Formula & Space group & Case & Theory & Remark & Result \\
\hline
wurtzite aluminum nitride & P6₃mc & defect pair of substitutional C on the N site and substitutional C on the N site, charge -1, spin 1/2, about Cs symmetry, nucleus: Al with 3 N at 1.90 to 1.91 Å and 1 C at 1.91 Å, 3.63 Å from the atom with the most spin, mean of 2 alike & r2SCAN on HSE06 geometries & the isotropic part lacks core polarization & isotropic ²⁷Al HFCC -17.9 MHz; ²⁷Al anisotropic hyperfine constant b (A∥ = a + 2b) 0.68 MHz \\
NH₃* → NH₂* + H* on acac-precovered Mo(110) (1.7 acac/nm²) & - & 1.75 nm² cell, acac: acetylacetonate & RPBE//rev-vdW-DF2 & the search may have missed a lower arrangement of the layer; the clean surface's cell may differ in width & transition-state destabilisation relative to the clean surface, both energies referenced to the gas (positive = less stable) 0.29 eV \\
α-cristobalite SiO2(101) with 4.9 single silanols per nm² & - & reaction O-H* + Co(acac)2 → O-Co(acac)* + Hacac (first ligand exchange), 1.63 nm² cell & HSE06-D3(BJ)//r2SCAN+rVV10 & not checked against measurements; a structure isn't fully relaxed & adsorption energy prior to reaction, negative for binding -1.38 eV; reaction energy ΔE, separated reactants → separated products 0.12 eV; E_rxn at the most stable site found (separated products vs. separated reactants) -0.16 eV; reaction energy excluding product desorption (separated reactants to adsorbed products) -0.98 eV \\
reaction Sc(acac)3* → Sc(CH3C(O)CHC(CH2)O)(acac)2* + H* on Al/Sc-terminated Al3Sc(111) precovered with 2.5 CH3CH(CH2)CH3 per nm² & - & 2.03 nm² cell, acac: acetylacetonate & optB88-vdW//rev-vdW-DF2 & the same calculation in rev-vdW-DF2 missed its lab check on clean surfaces' barriers & ETS − EIS, with the adsorbed reactant as initial state 1.09 eV; transition-state energy referenced to the vapor-phase reactant -1.75 eV \\
tantalum nitride & P6̄2m & B at an interstitial site, another low site, B takes a site of N and pushes that atom out, B next to 5 Ta and 1 N, host N displaced off the lattice sites, 0.06 Å from the nearest ideal N site & r2SCAN & rough, from a coarse k-mesh & defect relaxation volume 9.7 Å³ \\
non-crystalline In-Zn oxide of metal composition In:Zn = 1:5 & - & Zn atom (neighbours O at 1.88, 2.03 and 2.20 Å; H at 1.56 Å; nearest metal Zn at 2.59 Å; 1.56 Å from the defect) at an O vacancy holding one H (charge -1; as H on metal; the missing O was bonded to 1 In and 3 Zn; nearest metals Zn at 1.6 Å, Zn at 1.9 Å, In at 2.1 Å, Zn at 2.5 Å and Zn at 3.1 Å) & r2SCAN ΔSCF & not checked against measurements; a learned potential made the glass; it may ionize in a larger cell; metals trap two of the electrons, and in HSE06 such forms are almost never as stable as charge +1; without the cell's charged background, about 0.2 eV higher per unit of positive charge & Zn 2p XPS binding energy shift vs. the mean over Zn atoms in the defect-free film 0.25 eV \\
the aqueous cleavage of the In-Sb bond of In(OH)2(H2O)-SbH2 (a cluster model of InSb) by water & - & 3 further explicit waters, in pure water, an alternative to the lowest path found, hydrolysis & LC-ωPBE-D3(BJ)/SMD//B3LYP-D4 & this method missed its lab check; rough, as a constrained structure stands in for a saddle; the metal has fewer neighbors than in many solids, so may react far more easily than its film; the metal may hold too few waters; ωB97M-V's barriers on metals are below measured ones & activation free energy at 25 °C (largest rise from the reactants or any earlier minimum) 109.6 kJ/mol \\
amorphous In-Ga-Zn oxide (In:Ga:Zn = 3:1:1) & - & In atom (bonded to 5 O; 3.56 Å from the defect) at an O vacancy holding two H (charge 0; as two H on metals; the missing O was bonded to 1 In and 2 Ga; nearest metals Ga at 2.0 Å, Ga at 2.2 Å, In at 2.7 Å, In at 3.4 Å and In at 3.6 Å) & r2SCAN & such values missed their lab check, which had only other elements; a learned potential made the glass; the sign means little, as η is near 1 & ¹¹⁵In NMR quadrupolar coupling parameter C_Q -166 MHz; electric-field-gradient (EFG) asymmetry η 0.94 \\
MoS2 & - & recoiling S atom, 2H polytype, bonded to 3 Mo, 150-atom cell at 0 K, at r2SCAN+rVV10's lattice, kicked along [-1 0.04 0.96 0.42], 4° from pointing at a bonded neighbour, on a line that passes 0.2 Å from the Mo atom 2.4 Å ahead, one trajectory after a recoil of 24.8 eV & r2SCAN molecular dynamics & - & PE at 3.71 fs, referenced to the perfect lattice 2.22 eV; PE at 5.69 fs, referenced to the perfect lattice 6.54 eV; PE at 7.98 fs, referenced to the perfect lattice 14.72 eV; PE at 12.42 fs, referenced to the perfect lattice 15.26 eV; PE at 18.01 fs, referenced to the perfect lattice 3.41 eV; PE at 26.3 fs, referenced to the perfect lattice 6.17 eV \\
Al grain boundary diffusion along the Σ9 (114)[11̄0] symmetric tilt boundary in fcc Cu & - & - & RPBE & the same calculation in r2SCAN missed its lab check & activation energy for diffusion along [11̄0] (including any defect formation energy) 1.26 eV; activation energy for diffusion along [221̄] (including any defect formation energy) 1.34 eV \\
non-crystalline In-Ga oxide of metal composition In:Ga = 2:1 & - & Ga atom (neighbours O at 1.82, 1.83, 1.83 and 1.94 Å; nearest metal Ga at 3.00 Å; 3.17 Å from the defect) at interstitial H (charge +1; as a hydroxyl; nearest metals In at 2.5 Å, In at 2.6 Å, In at 2.7 Å, In at 2.7 Å and Ga at 3.2 Å) & r2SCAN & not checked against measurements; a learned potential made the glass; without the cell's charged background, about 0.2 eV higher per unit of positive charge; with the core hole its sign may differ & initial-state Ga 1s core-level binding energy shift relative to the Ga average in the defect-free film 0.29 eV; change in the atom's initial-state Ga 1s binding energy on introducing the defect 0.28 eV \\
CH₂CH₂OH on Me-amd-precovered Ir(111) (2.5 Me-amd/nm²) & - & 1.61 nm² cell, Me-amd: N,N'-dimethylacetamidinate & rev-vdW-DF2 & this method missed its lab check on clean surfaces & E_form (ref. CH₄(g), H₂O(g), H₂(g)) 1.52 eV \\
binding of C₂H₅NO₂ to aqueous [TeO(C₂H₄NO₂)(OH)₄]⁻, giving [TeO₂(C₂H₄NO₂)₂(OH)]⁻ with release of 2 H₂O & - & ligand, in any protonation state: glycinate & ωB97M-V/C-PCM//B3LYP-D4 with no outer waters & not checked against measurements, and ωB97M-V/SMD's mean absolute error on binding constants is 9.3 log units & log K value for the reaction at 25 °C -6.4 \\
amorphous oxide with a metal composition of In:Ga:Zn = 1:3:6 & - & Ga atom (bonded to 4 O; 3.59 Å from the defect) at an O vacancy with one H 3.7 Å away (charge -1; as H on metal; the missing O was bonded to 1 Ga and 3 Zn; the metals nearest to the vacant site are Ga at 1.3 Å, Ga at 1.7 Å, Zn at 2.3 Å, Zn at 3.3 Å and Zn at 3.4 Å) & r2SCAN & not checked against measurements; a learned potential made the glass; metals trap two of the electrons, and in HSE06 such forms are almost never as stable as charge +1; without the cell's charged background, about 0.2 eV higher per unit of positive charge; with the core hole its sign may differ & initial-state Ga 1s core-level binding energy shift relative to the Ga average in the defect-free film -0.24 eV; change in the atom's initial-state Ga 1s binding energy on introducing the defect -0.15 eV \\
gaseous NbH(SiH2Cl)Cp2Cl & - & - & ωB97X-D3(BJ) & - & molecular dipole moment 5.94 D \\
gaseous W(CO)4(py) & - & name: tetracarbonyl(pyridine)tungsten & r2SCAN-D4//ωB97X-D3(BJ) & not checked against measurements & vertical ionization potential 7.34 eV; adiabatic IP 7.20 eV; EA (vertical) 1.52 eV; adiabatic electron affinity 1.82 eV; anion vertical detachment energy 2.01 eV \\
SiO₂/4H-SiC stack with (0001) and (000-1) interfaces & - & added N atom (bonded to 3 Si at 1.77 to 1.78 Å; 0.9 Å into the 4H-SiC from the interface at the C face (000-1) of 4H-SiC) at a C dangling bond (backed by three Si) with N in place of the C (charge 0; 0.9 Å into the 4H-SiC from the interface at the C face (000-1) of 4H-SiC) in a stack & HSE06 ΔSCF & atoms' shifts narrowly missed their lab check; one small model of the interface & binding-energy separation between the N 1s core level and the 4H-SiC VBM (calibrated with one measured line) 396.03 eV \\
H/Ge(100)-(2×1) at 1 ML coverage (one H on each dimerized Ge) & - & band of the rock of CH3 bonded to C (mixed with the rock of CH3 bonded to N; C-C stretch of CH3 bonded to C; the highest in wavenumber of 3 such; 2 modes per cell) at the reacting site after the step Ge-H* + Hf(NEtMe)4 → Ge-Hf(NEtMe)3* + HNEtMe, 1.3 nm² cell & PBEsol & not checked against measurements; the product may have lower forms; rough, from few k-points & in-plane infrared intensity Ix + Iy per cell 7.3 km/mol \\
zinc-blende boron nitride & - & B self-interstitial, net spin 1 μB at charge +2 and 0 μB at charge +1 & HISS + one-dimensional multiphonon theory with HSE06 coupling & one charge is never the lowest (negative U); one vibration describes it poorly; such values missed their lab check badly, and real capture can be far faster & direct MPE hole capture cross section at 300 K (initial charge +1) 1.1e-17 cm² \\
interstitial O near the a-HfO₂/a-In₃GaZn₂O₈ interface & - & 4.3 Å into the amorphous In3GaZn2O8 from interface 2, bonded to 1 In + 2 O at charge +2, bonded to 3 In + 1 Zn at charge -2 & HISS & one site in one model; a metastable level in HSE06; the glass itself may hold the carrier; includes a wider rearrangement of the stack; not converged with the cell's size; the same calculation in HSE06 missed its lab check & 0/-1 trap level above the valence band edge of amorphous In₃GaZn₂O₈ 2.29 eV \\
the gas-phase dissociative ionization e⁻ + Ga(OH)(Me-amd)2 → Ga(OH)(Me-amd) + Me-amd⁺ (rearranged) + 2 e⁻ & - & Me-amd: N,N'-dimethylacetamidinato & B2GP-PLYP-D3(BJ)//ωB97X-D3(BJ) & not checked against measurements & thermochemical threshold Eth(0 K) 11.99 eV \\
amorphous Ga₂O₃ (a-Ga₂O₃) & - & Ga atom (neighbours O at 1.86, 1.88, 1.88 and 1.90 Å; nearest metal Ga at 2.89 Å; 4.12 Å from the defect) at an O vacancy with one H 2.1 Å away (charge 0; as H on metal; the missing O was bonded to 2 Ga; the metals nearest to the vacant site are Ga at 1.2 Å, Ga at 2.2 Å, Ga at 3.2 Å, Ga at 3.5 Å and Ga at 3.5 Å) & r2SCAN & not checked against measurements; a learned potential made the glass; this method's Ga and In couplings were 30 to 70% too small in two measured radicals; the isotropic part lacks core polarization; this form is never the stable one in HSE06 & isotropic hyperfine parameter for ⁶⁹Ga 100 MHz; smallest-magnitude principal component of the ⁶⁹Ga HFC tensor 97.0 MHz; intermediate-magnitude ⁶⁹Ga A-tensor principal component 97.0 MHz; ⁶⁹Ga hyperfine coupling Azz (largest-magnitude principal value) 106 MHz \\
alpha-tungsten & - & diffusion of the Ga_W-Va_W complex, path: the lowest for long-range travel & r2SCAN & the same calculation in PBEsol missed its lab check & lowest eigenvalue of the saddle-point elastic dipole tensor relative to the orientation-averaged ground state (positive for lattice expansion) -5.1 eV; intermediate principal value of the saddle-point elastic dipole tensor relative to the orientation-averaged ground state (positive = expansive) 3.3 eV; ΔP_max, largest principal elastic dipole of the transition state after subtracting the orientation-averaged ground-state dipole (positive for dilatation of the crystal) 3.8 eV \\
Si₂Cl₆* dissociating to SiCl₂SiCl₃* + Cl* on Ni/Si-terminated NiSi(111) at 1.3 iPr-amd/nm² & - & 1.54 nm² cell, iPr-amd: N,N'-diisopropylacetamidinate & harmonic transition-state theory on RPBE//rev-vdW-DF2 & may be too fast, as any rise to the separated fragments isn't counted & log10 of the reactive sticking coefficient at 300 °C, neglecting site blocking by the layer -12.9 \\